Computed values

LaO₈Ta₂Y in P1, no. 1; GW (G0W0 from PBE); computed band gap: 4.28 eV
α-PbO2-type GeO₂, (001) slab, 9.6 Å thick; HSE06@PBE; computed band gap: 4.16 eV; vs lab value: bulk GeO2 (rutile, P42/mnm): band gap 4.68 eV